Calculated properties

* clean Cu(111), ordered monolayer of the alcohol C12H26O (R-OH → RO* + ½ H2, R = dodecyl), packing density 3.64 molecules/nm², 1 per supercell: rev-vdW-DF2 (remark: this kind of calculation missed its lab check; such tilts were far too large) tilt of the tails from the surface normal 48 degrees